DFT results

1. InP (space group F-43m), ordered substitutional alloy with Ga occupying 1/4 of the In sites, neutral In3GaP4 cell of symmetry P-43m, in shear on (111) along [11-2], other stresses relaxed: r2SCAN meta-GGA strain normal to the shear plane at 42% shear strain -2.0 %, strain normal to the shear plane at 45.5% shear strain -2.3 %
2. α-cristobalite SiO2(101) surface with 4.9 single silanol groups per nm², Hf atom (in Cl3HfOZn; bonded to O and 3 Cl) of the adsorbed product of the step Zn-O-H* + HfCl4 → Zn-O-HfCl3* + HCl (earlier: ZnMe2 binds at O-H and loses Me as CH4, then H2O replaces the grafted group's Me with OH, releasing CH4), coverage 0.61 per nm²: r2SCAN ΔSCF on r2SCAN+rVV10 geometries (remark: not checked against measurements; the product may have lower forms; less sure for a transition metal in a compound) Hf 4f7/2 CLS relative to Hf coordinated to 4 Cl in an isolated HfCl4 molecule -1.47 eV, initial-state contribution to the Hf 4f7/2 core-level shift relative to Hf bonded to 4 Cl in gas-phase HfCl4 -0.94 eV, core-hole screening part of the Hf 4f7/2 CLS relative to Hf coordinated to 4 Cl in an isolated HfCl4 molecule -0.53 eV
3. electron-induced dipolar dissociation of gaseous WHCl2 into H⁻ and WCl2⁺: r2SCAN-D4//ωB97X-D3(BJ) (remark: not checked against measurements) thermochemical reaction threshold ΔE(0 K) 10.19 eV
4. interstitial H in amorphous Ga2O3, 180-atom sample no. 3: HISS + transition-state theory with r2SCAN prefactors (remark: a learned potential made the glass; the activation energy is too high, to judge by measurements) log10 of the effective defect diffusivity in cm²/s at 100 °C, Fermi level at the conduction band minimum, including trapping at charge -1 -23.4, log10 of the effective defect diffusivity in cm²/s at 200 °C, Fermi level at the conduction band minimum, including trapping at charge -1 -18.7, log10 of the effective defect diffusivity in cm²/s at 300 °C, Fermi level at the conduction band minimum, including trapping at charge -1 -15.6, log10 of the effective defect diffusivity in cm²/s at 400 °C, Fermi level at the conduction band minimum, including trapping at charge -1 -13.5